Calculated properties

| formula | space group | functional | formation energy [eV/atom] |
|---|---|---|---|
| ordered Mg₀.₂₅Zn₀.₇₅O | Cm | r²SCAN | -1.95 |